IrO$_{6}$Sr$_{2}$Y (space group P2$_{1}$/c) by DFT (r2SCAN) → electronic DOS at the Fermi energy 0.32 per eV per atom
FrCeS2 (space group R-3m) by hybrid DFT (HSE06) → theoretical direct gap E$_{g}$^dir 2.81 eV
Co$_{8}$Rh (space group I4/mmm) by DFT (r2SCAN) → magnetization 1.83 T, degree of spin polarisation at the Fermi energy -61 %
NiRh$_{2}$Ti$_{3}$ (space group P4/mmm) by DFT (r2SCAN) (remark: metallic, and in good metals electrons carry most of the heat) → Pugh ratio (K/G) 4.24, speed of longitudinal sound waves 5.68 km/s, transverse elastic wave velocity v$_{t}$ 2.41 km/s, Debye sound velocity v$_{D}$ 2.72 km/s, T$_{Debye}$ 334 K, κ$_{L}$,min 0.99 W m⁻¹ K⁻¹
Pt$_{8}$Rh$_{2}$Sb (space group C2/m) by DFT (r2SCAN) → magnitude of the spin contribution to the rhodium magnetic moment in the presence of SOC 0.67 Bohr magnetons, magnitude of the spin contribution to the platinum magnetic moment in the presence of SOC 0.14 Bohr magnetons, spin contribution to the total magnetic moment with SOC 2.40 μB per formula unit
Br$_{6}$KPuTl (space group P-31c) by r2SCAN+U → energy separation between the spin-up and spin-down valence band maxima 0.09 eV, energy of the other spin channel's band edge above the conduction band minimum 1.25 eV
La$_{12}$Si$_{5}$Zn (space group Immm) by DFT (r2SCAN) → unscreened Drude plasma frequency ħω_p 1.69 eV, smallest principal Drude plasma energy ħω_p 1.44 eV, lowest plasmon frequency 12.25 eV, localised surface plasmon Q factor (−ε$_{1}$/ε$_{2}$) for 633 nm light 0.13, opaque-surface solar absorptance α$_{sol}$ 41 %, T$_{lum}$ (film thickness 10 nm) 23 %
C$_{18}$H$_{10}$BF$_{2}$N$_{3}$ (space group P-1) by r2SCAN+rVV10 → average QTAIM atomic volume of C 10.0 Å³, average QTAIM atomic volume of H 6.4 Å³, average QTAIM atomic volume of B 1.2 Å³, average QTAIM atomic volume of N 16.0 Å³, average QTAIM atomic volume of F 15.9 Å³
Au$_{8}$CaSn$_{3}$ (space group R3m) by DFT (r2SCAN) → E$_{f}$ -0.2 eV/atom
AuPS$_{2}$ (space group Cm) by r2SCAN+rVV10 shifted to the HSE06 gap → theoretical offset of the absorption onset above the band gap 0.23 eV, direct absorption onset at α = 10 μm⁻¹ 1.48 eV, absorption coefficient at 589 nm from direct transitions 34 per μm, η$_{max}$ of an ideal 0.5 μm thick solar cell (direct transitions only) 24.7 %
HfMo$_{14}$Nb (space group Cmmm) by DFT (r2SCAN) → resistivity × MFP, worst axis 9.62 ×10⁻¹⁶ Ω m²
AuIr$_{2}$Si$_{4}$ (space group R-3m) by DFT (r2SCAN) → volume-normalised absorption cross-section of a small spherical particle in water over 400–700 nm 18 μm²/μm³, volume-normalised absorption cross-section of a small spherical particle in water over 700–1350 nm 6.9 μm²/μm³